Simulation summary

orthorhombic Cu2CaO3 (space group Pmmn), scandium on the calcium site, 1 of 8 replaced; HSE06 (remark: doubtful: the cells may differ in a second way, such as a distortion that only some of them made, so their differences needn't come from the stated change); substitutional energy -3.13 eV
BaSrAg2P2 (space group P-3m1), S substituting for P, 1 in 8; PBEsol; substitutional energy -0.46 eV
rock-salt indium monoarsenide (space group Fm-3m), tantalum on the indium site, 1 of 16 replaced; SevenNet-0 (machine-learned potential); substitutional energy -0.77 eV
cubic SnPdTi6 (space group Pm-3), zirconium on the titanium site, 1 of 24 replaced; HSE06 (remark: doubtful: it includes the strain energy of another functional's geometry); substitutional energy 0.18 eV
ScGe2 (space group Cmcm), Al substituting for Ge (next to 2 Ge and 6 Sc), 1 in 36; r²SCAN+SOC (remark: doubtful: it includes the strain energy of another functional's geometry); substitutional energy 0.47 eV
monoclinic ZnSrC2N4 (space group P21/m), aluminum on the carbon site (site 1 of 2), 1 of 8 replaced; SevenNet-l3i5 (machine-learned potential); substitutional energy 2.65 eV
trigonal zirconium boride (space group P-3m1), palladium on the zirconium site, 1 of 18 replaced; SevenNet-l3i5 (machine-learned potential); substitutional energy 3.70 eV
cubic TaMgSrBaO6 (space group F-43m), potassium on the strontium site, 1 of 4 replaced; PBEsol; substitutional energy 4.33 eV